Simulation summary

When a zirconium–scandium defect pair (Zr<sub>Hf</sub>–Sc<sub>Hf</sub>) in ferroelectric orthorhombic hafnium dioxide (charge 0, spin 1/2, about C1 symmetry, nucleus: Sc with 7 O at 2.11 to 2.30 Å, part of the defect, 2.16 Å from the atom with the most spin) is calculated with r²SCAN on HSE06 geometries (remark: transition-metal guests' couplings missed their lab check; the electron may be partly the host's own), the isotropic ⁴⁵Sc hyperfine coupling a is -16.5 MHz and the axial ⁴⁵Sc hyperfine coupling b (A∥ = a + 2b) is -0.28 MHz.